Simulation summary

When Ce2PbH2 (I4/mmm, No. 139) is calculated with r²SCAN, the imaginary dielectric function ε2 (interband only) at 0.5 eV is 24, the imaginary dielectric function ε2 (interband only) at 0.75 eV is 24, the imaginary dielectric function ε2 (interband only) at 1 eV is 27, the imaginary dielectric function ε2 (interband only) at 1.25 eV is 24, the imaginary dielectric function ε2 (interband only) at 1.5 eV is 22 and the imaginary dielectric function ε2 (interband only) at 2 eV is 18. When Y3Ru (Pnma, No. 62) is calculated with r²SCAN, the imaginary dielectric function ε2 (interband only) at 3 eV is 15 and the imaginary dielectric function ε2 (interband only) at 5 eV is 4.5.